DFT results

When ordered Sr0.5Ca0.5Zn2 (F-43m, #216) is calculated with DFT (r2SCAN), the N(E_F) is 0.58 per eV per atom.

We ran DFT (r2SCAN) on Ti4IrGa (C2/m, #12) and found that its N(E_F) is 0.65 per eV per atom.

When Au7In3 (P-3c1, #165) is calculated with DFT (r2SCAN), the N(E_F) is 0.24 per eV per atom.

When Ca3In3Al (C2/m, #12) is calculated with DFT (r2SCAN), the N(E_F) is 0.52 per eV per atom.

When Zr4GaGe7 (I-4m2) is calculated with DFT (r2SCAN), the N(E_F) is 0.23 per eV per atom.

We ran DFT (r2SCAN) on Sr8Fe3N8 (C2/m) and found that its N(E_F) is 0.19 per eV per atom.

We ran DFT (r2SCAN) on Y6Co2Zn (Immm, #71) and found that its N(E_F) is 0.78 per eV per atom.

When NbPtGe (P-62m, #189) is calculated with DFT (r2SCAN), the N(E_F) is 0.31 per eV per atom.